Computed values

| compound | symmetry | case | functional | result |
|---|---|---|---|---|
| GdYO₂ | P6₃/mmc, No. 194 | P interstitial | r2SCAN | binding energy of one added P atom 0.01 eV; volume that one added P atom takes up 8.4 Å³; change of the cell's net moment with one P atom added 0.32 μB |
| PaCu₂Ga₂ | P4/nmm, No. 129 | - | r2SCAN | shear modulus 57 GPa; Young's modulus 149 GPa |